Computed values

| Formula | Symmetry | Case | Theory | ΔE relative to the R-3 configuration [meV/atom] |
|---|---|---|---|---|
| rhombohedral InGaO3 | R3c | R3 chemical order, 100% hetero-pairs | PBE | 3.631 |